hexagonal CoGd$_{6}$Te$_{2}$ (P-62m, no. 189), [0001] axis strained uniaxially by -2% by PBEsol → density of states N(E) averaged over approximately E$_{F}$ ± 0.2 eV 1.186 states/eV per atom, spin polarisation near the Fermi level -17.72 %, largest atomic spin magnetic moment 6.927 μB, total energy per atom referenced to zero strain 2.698 meV/atom, σ (uniaxial, tension positive) -1.734 GPa
rhombohedral Al$_{5}$NiCo$_{2}$ (R-3m, no. 166), under an applied pressure of 4.5 GPa by r2SCAN → density of states N(E) averaged over approximately E$_{F}$ ± 0.2 eV 0.614 states/eV per atom, spin polarisation near the Fermi level -54.50 %, largest atomic spin magnetic moment 1.592 μB
tetragonal Al$_{2}$ZnW (I-4m2, no. 119) by PBEsol → density of states N(E) averaged over approximately E$_{F}$ ± 0.2 eV 0.142 states/eV per atom, Voigt–Reuss–Hill shear modulus 109.9 GPa, Young's modulus E in the Hill approximation 268.0 GPa, elastic stiffness constant C$_{11}$ 274.1 GPa, elastic stiffness constant C$_{12}$ 136.2 GPa, elastic stiffness constant C$_{13}$ 76.10 GPa
tetragonal InIr$_{2}$U$_{2}$ (P4/mbm, no. 127) by PBEsol → density of states N(E) averaged over approximately E$_{F}$ ± 0.2 eV 1.956 states/eV per atom, spin polarisation near the Fermi level 40.19 %, largest atomic spin magnetic moment 0.445 μB
tetragonal NbHfSr$_{2}$O$_{6}$ (P4/mmm, no. 123) by PBEsol → density of states N(E) averaged over approximately E$_{F}$ ± 0.2 eV 0.230 states/eV per atom
hexagonal Ga$_{2}$Pt$_{4}$TaSc (P-6m2, no. 187), under an applied pressure of 6 GPa by r2SCAN+SOC → density of states N(E) averaged over approximately E$_{F}$ ± 0.2 eV 0.399 states/eV per atom
rhombohedral Mo$_{2}$Ru$_{2}$Nb$_{3}$ (R-3m, no. 166) by vdW-DF3-opt1 → density of states N(E) averaged over approximately E$_{F}$ ± 0.2 eV 0.931 states/eV per atom
tetragonal Al$_{2}$CuCo (P4/mmm, no. 123), using the RuCuAl$_{2}$ cell parameters by PBEsol → density of states N(E) averaged over approximately E$_{F}$ ± 0.2 eV 0.384 states/eV per atom, avg. Fermi velocity v$_{F}$ 5.762 10⁵ m/s, spin polarisation near the Fermi level -13.28 %, largest atomic spin magnetic moment 0.639 μB
MAX-phase GaV$_{2}$C by r2SCAN+rVV10 → density of states N(E) averaged over approximately E$_{F}$ ± 0.2 eV 0.560 states/eV per atom
tetragonal Mn$_{4}$PdCo$_{2}$ (I4mm, no. 107) by r2SCAN (remark: not the ground state; doubtful) → density of states N(E) averaged over approximately E$_{F}$ ± 0.2 eV 0.771 states/eV per atom, spin polarisation near the Fermi level -6.88 %, largest atomic spin magnetic moment 3.170 μB
monoclinic Ag$_{3}$Au$_{2}$Pd$_{4}$ (C2/m, no. 12) by r2SCAN (remark: doubtful) → density of states N(E) averaged over approximately E$_{F}$ ± 0.2 eV 0.365 states/eV per atom
tetragonal Fe$_{5}$ZrSc$_{4}$ (P4/mmm, no. 123) by AM05 → density of states N(E) averaged over approximately E$_{F}$ ± 0.2 eV 1.577 states/eV per atom, spin polarisation near the Fermi level -62.35 %, largest atomic spin magnetic moment 2.106 μB
NiCuCl6 (R-3) by PBEsol → density of states N(E) averaged over approximately E$_{F}$ ± 0.2 eV 1.060 states/eV per atom
CoPt2Pd (P4/mmm), on the lattice of CoPt2Ni by WC → density of states N(E) averaged over approximately E$_{F}$ ± 0.2 eV 1.147 states/eV per atom, avg. Fermi velocity v$_{F}$ 3.734 10⁵ m/s, spin polarisation near the Fermi level -11.03 %, largest atomic spin magnetic moment 1.835 μB, orbital moment m$_{orb}$ of the most strongly magnetic element 0.049 μB
orthorhombic Au$_{2}$NiCo$_{3}$Mn$_{2}$N (Fmm2, no. 42), -2.25% equibiaxial strain in (001), other strain components zero by r2SCAN → density of states N(E) averaged over approximately E$_{F}$ ± 0.2 eV 0.523 states/eV per atom, spin polarisation near the Fermi level -29.39 %, largest atomic spin magnetic moment 3.260 μB, total energy per atom referenced to zero strain 14.71 meV/atom, mean biaxial stress (tension positive) -9.375 GPa
monoclinic LuC$_{2}$ (C2/m, no. 12) by r2SCAN → density of states N(E) averaged over approximately E$_{F}$ ± 0.2 eV 0.086 states/eV per atom, Voigt–Reuss–Hill shear modulus 68.90 GPa, Young's modulus E in the Hill approximation 175.8 GPa, Voigt-Reuss-Hill Poisson ratio ν$_{VRH}$ 0.276, longitudinal wave speed c$_{L}$ in a polycrystal 4.969 km/s, v$_{t}$ (polycrystal) 2.766 km/s